{"formula": "rhombohedral VSiCSn", "sg": "R3m", "xc": "rev-vdW-DF2", "density ρ [g/cc]": 5.335, "average nearest-neighbor distance [Å]": 2.173, "lattice parameter along the a axis [Å]": 3.187, "lattice parameter c [Å]": 44.54, "mean first-shell distance ⟨R⟩ for the V site [Å]": 2.513}
{"formula": "monoclinic Ti3Mo5CN7", "sg": "Cm", "case": "+3.6% biaxial strain in the (010) plane", "xc": "RPBE", "density of states within about 0.4 eV of the Fermi energy [states/eV per atom]": 0.397}
{"formula": "tetragonal GaHf2NbO8", "sg": "I-4", "xc": "HSE06@PBE", "calculated minimum direct band gap [eV]": 5.295}
{"formula": "cubic Li2NaSb", "sg": "Fm-3m", "case": "on the lattice of Li2NaBi", "xc": "SCAN", "calculated electronic band gap [eV]": 1.09}
{"formula": "cubic Cs2LiGaCl6", "sg": "Fm-3m", "xc": "PBE", "ν (Hill average)": 0.341, "polycrystalline longitudinal elastic wave velocity v_l [km s⁻¹]": 2.986, "transverse acoustic velocity v_T in polycrystalline form [km s⁻¹]": 1.467, "Θ_D (elastic) [K]": 162.2}
{"formula": "rhombohedral AgCuBr2", "sg": "R3m", "case": "+2.25% uniaxial strain along [0001]", "xc": "PBE", "hole effective mass (harmonic mean over directions) [m₀]": 0.515, "ΔE vs. the undeformed cell [meV/atom]": 1.461, "uniaxial stress (tension positive) [GPa]": 0.809}
{"formula": "TiWCSi", "sg": "R3m", "xc": "PBEsol", "density of states within about 0.2 eV of the Fermi energy [states/eV per atom]": 0.746, "mean Fermi speed [10⁵ m/s]": 3.910}
{"formula": "orthorhombic ScFeAl", "sg": "Amm2", "xc": "PBE", "V/N [A^3/atom]": 16.0}
{"formula": "B2 MnAu", "sg": "Pm-3m", "case": "+3% biaxial strain in the (111) plane, other dimensions held", "xc": "AM05", "magnetization M [μ_B/atom]": 0.00}
{"formula": "orthorhombic CrSBr (chromium sulfur bromide)", "sg": "Pmmn", "case": "no spin", "xc": "rev-vdW-DF2", "V/N [A^3/atom]": 18.5}
{"formula": "tetragonal Mn6AuGaC2", "sg": "P4/mmm", "case": "-0.5% biaxial strain in the (100) plane", "xc": "optB88-vdW", "N(E_F) [states/eV per atom]": 0.733, "spin polarisation of the electronic states near the Fermi level [%]": -37.42, "max. atomic spin moment m_s [Bohr magnetons]": 2.894}
{"formula": "rhombohedral Li2SnMoO6", "sg": "R-3", "case": "-1.5% biaxial strain in the (0001) plane", "xc": "LDA", "frequency of the lowest Γ-point optical mode (negative values denote imaginary frequencies) [cm-1]": 175.8}